Computed values

At the PBE level, Ca2Pb (Pnma) shows an average volume per atom of 33.1 Å³ per atom.
According to HSEsol, KGeON (Pca2_1) has an average volume per atom of 14.8 Å³ per atom.